Within r²SCAN+rVV10, a hexagonal wurtzite Al₀.₆₇Sc₀.₃₃N(0001) slab between the Ti-terminated (111) surfaces of two TiN electrodes shorted together (8 cation planes thick, ordered alloy with zigzag chains of the rarer cation, rock-salt TiN strained to fit the film, single domain, with Al in place of the metal of the electrode's first plane at its top interface, polarized away from the top interface, at the interface that the polarization points away from) (remark: not checked against measurements; the electrode is strained by up to 5.6%; an interface reacted) is found to have a Sc(film)–Al(electrode) contacts per unit interface area of 10.9 per nm², a d_min(Sc_film–Al_electrode) of 2.83 Å and a mean separation of film Sc and electrode Al atoms in contact across the interface of 2.89 Å.